DFT results

CH₂NH₂ adsorbed on HfN(100) exposing both Hf and N atoms / rev-vdW-DF2 (remark: this method missed its lab check; the program warned about an electronic state) / formation energy (against CH4(g), NH3(g) and H2(g)): 0.11 eV
O vacancy near the amorphous HfO₂/amorphous In₃GaZn₂O₈ interface, d = 4.4 Å from interface 1 into a-HfO₂, local coordination 3 × Hf, EF = EV (a-In₃GaZn₂O₈), μ ref. O₂ molecule / HSE06 hybrid DFT (remark: one site in one model; not checked against measurements) / formation energy (charge +1): 3.39 eV / formation energy (charge 0): 6.48 eV
CC(O)O/Ir(111) / optB88-vdW//rev-vdW-DF2 (remark: the same calculation in rev-vdW-DF2 missed its lab check) / formation energy (against CH4(g), H2O(g) and H2(g)): 3.37 eV
one F atom replacing one O atom in amorphous In-Ga oxide (In:Ga atomic ratio 1:1), O site originally coordinated by two Ga (1.88, 1.93 Å) and one In (2.17 Å), Fermi level at the CBM, referenced to ½F₂ and ½O₂ / DD-PBE0 (remark: a learned potential made the glass; not checked against measurements; one site in one model; includes a lasting rearrangement of the glass) / formation energy (charge +1): -0.77 eV / formation energy (charge -1): 0.73 eV
surface-bound CH₃CH₂CH on aluminum-terminated Al₃Ti(110) / RPBE//rev-vdW-DF2 (remark: the same calculation in rev-vdW-DF2 missed its lab check) / formation energy (against CH4(g) and H2(g)): 3.04 eV
COOH adsorbed on the Rh(111) surface precovered with 9.9 × 10^14 CO/cm², 1.01 nm² surface supercell / rev-vdW-DF2 (remark: this method missed its lab check on clean surfaces) / formation energy (against H2O(g), CH4(g) and H2(g)): 1.78 eV / change in adsorption energy from the clean surface (positive if weaker): 0.62 eV
ScCl adsorbed on Al₃Sc(111) exposing both Al and Sc atoms / rev-vdW-DF2 (remark: this method missed its lab check) / formation energy (against Sc(s), HCl(g) and H2(g)): -2.30 eV
BN adsorbed on RhAl(110) exposing both Al and Rh atoms / rev-vdW-DF2 (remark: this method missed its lab check) / formation energy (against BH3(g), NH3(g) and H2(g)): -0.61 eV
Cl_O defect in amorphous InGaZnO₄ with a low mass density of 4.75 g cm⁻³, fourfold-coordinated O site, originally 1.88 Å from Ga, 2.10 and 2.22 Å from two In, 2.48 Å from Zn, Fermi level at the bottom of the conduction band, ½Cl₂ and ½O₂ as references / HSE06 (relaxed in HSE06) (remark: a learned potential made the glass; not checked against measurements; one site in one model; may include the glass's own relaxation; includes a lasting rearrangement of the glass) / formation energy (charge -1): 1.85 eV
NH₂/HfSi(210) adsorption system (Si-terminated surface, crystal axes chosen so that b < c < a) / rev-vdW-DF2 (remark: this method missed its lab check) / formation energy (against NH3(g) and H2(g)): -0.85 eV
SiBrCl2 adsorbed on Si-terminated Mo5Si3(110) / r²SCAN+rVV10//rev-vdW-DF2 (remark: the same calculation in rev-vdW-DF2 missed its lab check) / formation energy (against HCl(g), SiH4(g), HBr(g) and H2(g)): -3.64 eV
F on O's site in amorphous In-Ga-Zn oxide (In:Ga:Zn = 5:1:3), at an O site originally bonded to Zn at 1.99 Å, In at 2.08 Å, Zn at 2.12 Å, In at 2.19 Å, Fermi level at the conduction band minimum, against ½F2 and ½O2 / HSE06 hybrid DFT (remark: a learned potential made the glass; not checked against measurements; one site in one model; may include the glass's own relaxation) / formation energy (charge +1): -1.04 eV
Ru(cyclo[CCHCHCHCHCH])(tmm) adsorbed on Ru(0001), tmm: trimethylenemethane / r²SCAN+rVV10//rev-vdW-DF2 (remark: the same calculation in rev-vdW-DF2 missed its lab check) / formation energy (against Ru(s), CH4(g) and H2(g)): 8.70 eV
IrCl₂ adsorbed on IrAl(110) exposing both Al and Ir atoms / r²SCAN+rVV10//rev-vdW-DF2 (remark: the same calculation in rev-vdW-DF2 missed its lab check) / formation energy (against Ir(s), HCl(g) and H2(g)): -1.11 eV
Al(CH₂CHCH₂)I adsorbed on NiAl(110) exposing both Al and Ni atoms / r²SCAN+rVV10//rev-vdW-DF2 (remark: the same calculation in rev-vdW-DF2 missed its lab check) / formation energy (against Al(s), CH4(g), HI(g) and H2(g)): 0.85 eV
interstitial H atom near the interface of a SiO₂ layer on Si(110), 0.0 Å into the Si from interface 2, bonded to 1 O at charge +1, bonded to 1 Si at charge -1, Fermi level at the VBM of Si, against H2 molecules / HISS (remark: one site in one model; not checked against measurements) / formation energy (charge -1): 2.47 eV